hybrid DFT (HSE06) run on K3O5RbSb2 (#8) finished: computed band gap E_g = 4.16 eV